Simulation summary

compound; symmetry; case; theory; result
CoCuAl2; Cmme; -; PET-OMat-S (machine-learned potential); bulk modulus B 143 GPa
Na2InBiI6; R3; -1% biaxial strain in the (0001) plane; GLLB-SC; directionally averaged hole effective mass (harmonic mean) 0.480 m₀
orthorhombic TiNiSi; Pnma; -; AM05; DOS within ~0.4 eV of E_F 0.541 states/eV per atom
Ni5In3; Cmmm; +1.6% biaxial strain in the (010) plane; HSE06 hybrid DFT; volume 14 Å^3/atom